| Compound | System | Theory | Remark | Result |
|---|---|---|---|---|
| α-cristobalite SiO2 (101) with silanol number α_OH = 4.9 nm⁻² (single silanols) | N atom (in C4H13MoN2O; bonded to 2 C and Mo; one of 2 alike) of the adsorbed product of the step O-Mo(NMe2)3* + H2O → O-Mo(NMe2)2(OH)* + HNMe2 (earlier: Mo(NMe2)4 binds at O-H and loses NMe2 as HNMe2), adsorbed at an areal density of 0.61/nm² | r2SCAN ΔSCF on r2SCAN+rVV10 geometries | its lab check passed, but had no case like this; not fully relaxed in its magnetic state; the product may have lower forms | core-level N 1s binding energy (from the vacuum level of the adsorbate-free surface, calibrated to one measured line) 403.83 eV |
| (0001) face of beta-Si3N4 bearing 6.0 NH2 and 6.0 NH species per square nanometre | surface N atom (bonded to 2 H and Si, and to Zr of the adsorbate; 0.1 Å above the adsorbate-free surface's top heavy atom) beside the adsorbed product of the step N-Zr(NEtMe)3* + NH3 → N-Zr(NH2)(NEtMe)2* + HNEtMe (earlier: Zr(NEtMe)4 binds at N-H and loses NEtMe as HNEtMe), adsorbed at an areal density of 0.67/nm² | HSE06 ΔSCF on r2SCAN+rVV10 geometries | its lab check passed, but had no case like this; the product may have lower forms | core-level N 1s binding energy (from the vacuum level of the adsorbate-free surface, calibrated to one measured line) 402.60 eV; core-level N 1s binding-energy shift (relative to the substrate's own line) 2.17 eV |